| compound | system | theory | Hirshfeld charge of the tin atom [e] | net charge on each H atom from Hirshfeld population analysis [e] | Hirshfeld N_α − N_β for the Sn atom | Hirshfeld ρ_s per H atom |
|---|---|---|---|---|---|---|
| gaseous SnH2(CO)⁻ | doublet, in loosely held pieces, anion of: carbonyldihydridotin | ωB97X-D3(BJ) | -0.54 | -0.19 | 0.94 | 0.02 |